Task: estimate the DFT-HSE06 result for CsCu2I3 (Cmcm).
Answer: calculated electronic band gap 3.24 eV

Q: What does DFT-r2SCAN give for Hf2Ti4Al3C3 (C2/c)?
A: The mean atomic volume is 14.5 A^3/atom.

Task: estimate the DFT-r2SCAN result for CaYZnAl (No. 99).
Answer: G 33.2 GPa, tensile modulus 81.2 GPa, lateral contraction ratio ν 0.22, density 3.82 g/cc, K 49.2 GPa and universal anisotropy factor AU 1.3

Q: What does DFT-r2SCAN give for Sc₃Ru₂Ir (No. 123)?
A: The N(EF) including spin-orbit coupling is 0.51 per eV per atom and the atomization energy per atom with SOC is 5.86 eV per atom.